Simulation summary

TiH (Cccm) / r2SCAN / ΔEf -0.38 eV per atom
cubic Fr2CsScBr6 (Fm-3m, no. 225) / r²SCAN+rVV10 / ΔEf -1.99 eV per atom
orthorhombic Ca2BeP2 (Pmmn, no. 59) / r2SCAN / ΔEf -1.13 eV per atom
HfMo (P4/nmm) / PBE / ΔEf -0.02 eV per atom
cubic V3Fe (Pm-3n, no. 223), without spin polarization / r2SCAN / ΔEf -0.06 eV per atom
tetragonal thorium nitride bromide (ThNBr) (P4/nmm, no. 129) / r²SCAN+D4 / ΔEf -2.27 eV per atom
Cu4Mn7O16 (C2/m) / HSE06 / ΔEf -1.38 eV per atom
ZnPt(CN)2 (Cmcm) / r2SCAN / ΔEf 0.09 eV per atom
monoclinic CsCu2IBr2 (Pm, no. 6) / r²SCAN+rVV10 / ΔEf -0.88 eV per atom
CuPt-ordered In2AsP / r²SCAN+rVV10 / ΔEf -0.35 eV per atom
Mg4PtAu (I4/mcm) / PBE / ΔEf -0.54 eV per atom
monoclinic MnCrF5 (C2/c, no. 15) / r²SCAN+U / ΔEf -2.99 eV per atom